Computed values

ZrB2 (space group No. 191), V dissolved, element-rich limits at μi = μi(pure element) or where a vacancy formation energy reaches zero, other compounds neglected; PBEsol on r2SCAN geometries (remark: the same calculation in r2SCAN missed its lab check; may not be converged with the cell's size; this route is in doubt); Zr-rich equilibrium activation enthalpy of diffusion via V_Zr, with its most stable site as the zero of energy 11.11 eV; equilibrium Ea for Zr-vacancy-assisted diffusion from the ground-state site, B-rich 7.87 eV